Compound & Symmetry & Case & Functional & Remark & Result \\
\hline
BeAl$_{2}$Te$_{4}$ & I$\bar{4}$, No. 82 & V$_{Al}^{×}$ (site 2 of 2), simulation box of 35 atoms & DSH & doubtful & computed largest spacing between adjacent energy levels near the Fermi level 1.025 eV \\
Ti$_{3}$TaCoAl$_{5}$ & P4mm, No. 99 & - & PBEsol & - & V/N 15.0 Å^3/atom \\